Relaxed structures from a DFT study of a Si vacancy near the interface of SiO2 on Si(001) (model 3)

They can include metastable forms and reference structures, such as a clean host or a free molecule. Learned potentials proposed many of the starting structures, and made any amorphous part.

A periodic cell (H12O138Si265, charge -2), relaxed in HSE06:
415
Lattice="10.8886 10.8886 0 -10.8886 10.8886 0 0.5359 0.1607 30.0152" pbc="T T T"
O -8.057 8.199 0.188
O 2.839 8.201 0.184
O -2.551 2.714 0.29
O -2.555 13.609 0.286
Si 1.677 17.996 0.645
Si 1.69 7.109 0.65
Si -6.939 9.32 0.67
Si 3.957 9.321 0.669
Si -9.574 12.181 0.743
Si -6.451 15.026 0.665
Si 4.428 15.011 0.664
Si -3.393 7.404 0.833
Si -1.701 9.138 0.809
Si 1.312 12.187 0.753
Si -3.622 12.469 0.82
Si 7.27 12.455 0.808
Si -3.407 18.279 0.825
Si -1.716 20.006 0.79
Si -1.437 3.782 0.875
Si -1.443 14.677 0.877
Si 2.866 5.438 1.9
Si 2.847 16.314 1.886
Si -2.537 5.529 2.02
Si -5.286 8.225 1.986
Si 0.132 8.222 2.022
Si 5.605 8.225 1.992
Si -8.044 10.926 2.011
Si 2.845 10.924 2.01
Si -2.543 16.421 2.027
Si 0.113 19.106 2.013
Si 8.325 10.857 2.139
Si -5.19 13.683 2.1
Si 5.693 13.662 2.087
Si 0.075 2.625 2.206
Si -2.562 10.88 2.155
Si 0.064 13.518 2.209
Si 1.521 4.1 3.348
Si -6.647 6.779 3.298
Si 4.263 6.786 3.324
Si -3.889 4.171 3.43
Si -1.141 6.804 3.416
Si -9.416 9.58 3.389
Si -4.025 9.589 3.445
Si 1.5 9.575 3.408
Si -6.643 12.292 3.358
Si 4.245 12.279 3.361
Si 1.504 14.988 3.353
Si -1.152 17.697 3.426
Si 6.869 9.58 3.454
Si -3.89 15.082 3.456
Si -1.241 12.205 3.582
Si 9.659 12.17 3.554
Si -5.317 5.476 4.749
Si -8.017 8.167 4.675
Si -2.591 8.178 4.719
Si 2.916 8.179 4.717
Si -8.005 13.647 4.729
Si 2.869 13.634 4.718
Si -2.579 19.079 4.746
Si -2.576 2.749 4.791
Si 0.201 5.449 4.768
Si 0.159 10.861 4.844
Si 5.556 10.946 4.804
Si -5.33 10.958 4.797
Si -2.568 13.694 4.84
Si 0.187 16.338 4.779
Si -5.285 16.4 4.799
Si -10.727 10.858 4.86
Si -1.177 4.09 6.115
Si -3.946 6.831 6.103
Si 1.561 6.826 6.103
Si -6.692 9.543 6.081
Si -1.243 9.507 6.135
Si -9.361 12.283 6.116
Si -3.953 12.317 6.145
Si 1.514 12.274 6.112
Si 6.941 12.286 6.141
Si -6.649 15.009 6.109
Si 4.221 14.991 6.096
Si 1.532 17.722 6.101
Si 4.264 9.529 6.159
Si -1.195 15.059 6.202
Si -3.911 17.757 6.174
Si -1.235 20.402 6.17
Si -2.58 5.439 7.44
Si 0.162 2.736 7.486
Si 2.915 5.49 7.494
Si 0.145 8.148 7.454
Si -5.326 8.191 7.451
Si -8.022 10.905 7.462
Si -2.594 10.91 7.472
Si 2.851 10.892 7.458
Si 8.296 10.918 7.506
Si 0.147 13.617 7.483
Si 5.569 13.638 7.466
Si -5.285 13.687 7.497
Si 2.868 16.349 7.464
Si 0.158 19.044 7.491
Si 5.706 8.26 7.595
Si -2.512 16.491 7.6
Si 1.54 4.097 8.813
Si -1.213 6.781 8.798
Si 1.484 9.525 8.811
Si -3.976 9.556 8.815
Si 9.707 12.24 8.838
Si -6.662 12.292 8.787
Si -1.233 12.263 8.844
Si 4.201 12.264 8.79
Si 1.505 14.975 8.817
Si 6.954 14.973 8.818
Si -3.906 15.052 8.848
Si 4.213 17.717 8.833
Si 1.469 20.469 8.809
Si 4.289 6.856 8.861
Si 7.134 9.565 9.054
Si -1.192 17.915 9.056
Si -2.602 8.148 10.114
Si 5.552 10.939 10.145
Si 0.139 5.413 10.157
Si 2.851 8.188 10.188
Si -5.349 10.932 10.16
Si 0.127 10.874 10.178
Si -8.015 13.607 10.178
Si -2.596 13.637 10.207
Si 2.864 13.611 10.164
Si 8.285 13.581 10.182
Si 0.149 16.327 10.158
Si 5.591 16.336 10.163
Si -5.185 16.449 10.237
Si 2.804 19.071 10.168
Si -0.059 21.575 10.208
Si 8.84 8.72 10.836
Si -9.449 12.151 11.399
Si -1.224 4.058 11.518
Si -3.935 6.806 11.513
Si 1.498 6.765 11.51
Si -1.269 9.49 11.483
Si -6.725 9.576 11.499
Si 4.202 9.588 11.523
Si 1.511 12.236 11.513
Si -4.017 12.289 11.541
Si -6.607 15.007 11.511
Si -1.218 14.999 11.55
Si 4.235 14.964 11.519
Si 1.481 17.653 11.54
Si 6.865 12.256 11.556
Si -3.754 17.875 11.553
Si 8.162 10.554 12.529
Si -0.191 18.938 12.583
Si 0.138 2.614 12.782
Si 0.06 8.078 12.82
Si -5.331 8.209 12.786
Si 5.551 8.178 12.819
Si -2.683 10.834 12.797
Si 0.155 13.593 12.843
Si -2.58 5.429 12.882
Si 2.884 5.409 12.872
Si -8.125 10.887 12.884
Si 2.839 10.91 12.938
Si -2.609 16.33 12.933
Si 2.904 16.322 12.876
Si -5.362 13.643 12.976
Si 5.539 13.645 12.963
Si 9.541 11.991 13.826
Si 1.27 20.246 13.931
Si 1.419 9.423 14.12
Si -1.296 12.192 14.052
Si 1.516 3.984 14.157
Si 4.236 6.853 14.185
Si -4.026 9.511 14.223
Si 6.842 9.516 14.212
Si 1.549 14.929 14.208
Si 4.267 17.757 14.176
Si -1.25 6.767 14.293
Si -6.752 12.252 14.321
Si -3.954 15.014 14.33
Si 6.95 15.017 14.288
Si -1.235 17.654 14.293
Si 4.177 12.288 14.369
Si 10.818 10.677 15.282
Si 8.354 13.412 15.31
Si -0.024 10.739 15.374
Si 2.71 19.04 15.388
Si 0.18 5.333 15.523
Si 2.783 8.135 15.511
Si -2.54 13.532 15.509
Si -5.127 5.737 15.623
Si 5.722 5.728 15.636
Si -2.66 8.168 15.609
Si 8.206 8.153 15.588
Si -5.356 10.876 15.633
Si 0.184 16.252 15.558
Si 2.994 2.929 15.702
Si 5.542 10.87 15.654
Si 3.019 13.853 15.742
O 0.977 0.807 16.031
O 1.042 11.736 16.119
Si -0.857 3.547 16.604
Si -0.807 14.512 16.748
Si 4.17 4.582 16.828
Si 1.746 6.505 16.846
Si -6.968 9.586 16.789
Si 9.344 9.719 16.829
Si 7.246 12.016 16.834
Si 4.197 15.517 16.834
Si 1.758 17.435 16.824
Si 3.97 9.6 16.877
Si -1.524 9.732 16.866
Si -3.662 12.008 16.889
Si 0.752 1.953 17.149
O 2.267 2.541 17.176
Si -4.013 7.125 17.235
Si 6.872 7.112 17.229
Si 0.799 12.892 17.223
O 2.31 13.49 17.234
O 2.961 5.551 17.395
O -2.588 10.87 17.405
O 8.321 10.893 17.379
O 3.005 16.52 17.375
H -7.848 10.527 17.536
H 3.055 10.518 17.61
H -1.402 3.91 17.927
O 6.771 12.933 18.104
O -5.923 14.844 18.108
H -1.208 14.895 18.115
O 4.984 14.908 18.128
O 1.04 18.086 18.138
O 1.03 7.161 18.157
O -0.925 8.968 18.195
O -4.164 12.863 18.192
O -0.934 19.865 18.167
Si -5.59 8.517 18.32
Si 5.352 8.515 18.371
O 0.253 1.233 18.513
O 0.296 12.138 18.566
Si -4.614 14.271 18.843
Si 6.292 14.29 18.83
O -3.372 4.467 18.92
O -1.358 6.417 18.933
Si -0.299 7.653 18.909
O -3.378 15.328 18.873
O -1.362 17.314 18.918
Si -0.304 18.554 18.883
Si -2.936 6.028 19.117
Si -2.937 16.893 19.092
O -5.008 9.818 19.17
O 5.964 9.792 19.237
O -6.162 7.507 19.499
O 4.757 7.501 19.536
Si 0.008 1.23 20.099
Si 0.018 12.116 20.144
O 5.833 13.939 20.326
O 0.139 8.109 20.402
O -5.07 13.998 20.358
O 0.131 19.004 20.379
O -1.569 12.05 20.511
O 9.317 12.067 20.508
O 0.666 2.577 20.671
O -3.173 6.331 20.718
Si -5.272 10.381 20.666
Si 5.641 10.372 20.715
O -10.213 10.757 20.688
O 0.684 10.751 20.726
O 0.653 13.46 20.741
O -3.182 17.17 20.697
O 4.64 11.637 20.767
O -6.239 11.667 20.755
O -7.642 13.832 21.04
O 3.251 13.825 21.011
Si 4.567 7.646 21.138
Si -6.344 7.655 21.102
Si -6.176 13.215 21.22
Si 4.713 13.194 21.202
O -3.86 10.833 21.285
Si 0.026 20.305 21.325
O 1.583 4.941 21.425
Si 0.032 9.409 21.353
O 7.027 10.879 21.353
O 3.046 7.235 21.498
O -5.994 9.189 21.503
O 4.925 9.176 21.55
O 1.588 15.82 21.451
O 3.03 18.123 21.475
Si 1.767 3.32 21.573
O -1.545 9.68 21.619
O 9.338 9.688 21.594
Si -2.317 11.1 21.597
Si 8.586 11.117 21.608
Si 1.79 14.202 21.598
O -5.373 6.693 21.956
O 5.532 6.673 21.987
Si -3.884 6.114 22.158
Si -3.862 16.981 22.156
Si 2.326 6.055 22.33
Si 2.329 16.951 22.335
O -3.931 4.555 22.614
O -3.906 15.429 22.639
O -5.659 13.385 22.748
O 5.22 13.39 22.73
O 0.769 20.038 22.727
O 0.775 9.138 22.754
O -2.2 11.792 23.044
O 1.496 2.802 23.076
O 3.464 5.236 23.136
O 8.749 11.787 23.062
O 1.574 13.677 23.107
O 3.477 16.146 23.14
O -3.128 17.822 23.337
O 1.335 6.685 23.433
O -3.182 6.938 23.371
O 1.346 17.595 23.436
Si -4.685 14.367 23.589
Si 6.199 14.368 23.568
H 1.936 3.221 23.82
H 2.01 14.115 23.842
Si 0.656 8.057 23.941
Si 0.671 18.974 23.931
O -0.878 7.747 24.25
O -0.854 18.66 24.277
O -3.676 13.439 24.439
O 7.223 13.44 24.4
Si -2.797 12.085 24.503
Si 8.102 12.087 24.499
Si 3.924 5.104 24.665
Si -2.309 7.214 24.705
O -5.563 15.206 24.66
O 5.329 15.195 24.655
Si 3.935 15.997 24.668
Si -2.291 18.107 24.692
O -3.698 10.81 24.975
O 7.189 10.815 24.959
O 1.385 19.57 25.233
O 2.745 4.217 25.343
O 4.086 6.557 25.333
O 1.349 8.628 25.265
O 2.75 15.115 25.345
O 4.107 17.445 25.343
O -2.142 5.826 25.537
O -1.541 12.345 25.488
O 9.33 12.351 25.516
O -2.133 16.717 25.523
O 7.939 8.362 25.643
O -2.94 8.364 25.668
O -5.446 8.834 25.78
O 5.436 8.833 25.759
Si 6.884 9.557 25.944
H -8.021 10.607 25.91
H 2.831 10.583 25.866
Si -3.998 9.557 25.965
O 0.774 2.692 26.197
O 0.78 13.579 26.192
Si 4.546 7.649 26.437
Si -8.738 9.441 26.436
Si 2.134 9.423 26.432
Si -6.338 7.648 26.452
Si 2.051 3.571 26.65
Si -0.721 13.124 26.638
Si 2.055 14.459 26.648
Si -0.725 2.239 26.654
O -1.521 3.617 26.995
Si -1.894 5.2 27.011
O -7.663 8.366 27.044
O 3.229 8.371 27.042
O -1.521 14.501 26.975
Si -1.893 16.084 26.995
O 6.937 10.174 27.448
O -7.739 13.52 27.361
O 3.156 13.517 27.352
O -5.555 15.034 27.442
O 5.341 15.034 27.442
O 1.082 9.946 27.547
O -3.946 10.182 27.466
O 1.085 20.838 27.545
O 1.647 4.777 27.632
O -5.492 6.825 27.57
O 5.399 6.824 27.55
O 1.647 15.657 27.637
O -0.673 6.027 27.711
O -0.673 16.909 27.699
O -3.261 5.391 27.843
O -5.498 12.335 27.792
O 5.395 12.33 27.778
O -3.262 16.273 27.824
O -0.549 12.058 27.851
O 10.346 12.062 27.866
Si 4.603 13.712 28.041
Si -6.292 13.717 28.051
Si -4.842 16.336 28.119
Si 6.047 16.335 28.131
Si -4.719 11.119 28.542
Si 6.176 11.115 28.529
Si 0.596 5.528 28.599
Si 0.152 10.778 28.58
Si 11.04 10.771 28.583
Si 0.593 16.416 28.594
O -0.932 9.768 29.242
O 9.951 9.754 29.225
O 1.402 6.713 29.342
O -5.773 10.189 29.342
O 5.126 10.192 29.343
O 1.396 17.608 29.329
H -3.132 7.321 29.413
H -3.154 18.189 29.409
O -3.665 11.819 29.535
O 7.238 11.816 29.512
O 0.016 4.456 29.643
O -6.455 14.036 29.628
O 4.439 14.023 29.618
O 0.011 15.354 29.647
O 5.799 16.243 29.732
O -5.086 16.251 29.721
H 2.411 2.405 29.799
O 1.014 11.286 29.839
H 2.418 13.318 29.833
O -9.885 11.264 29.855
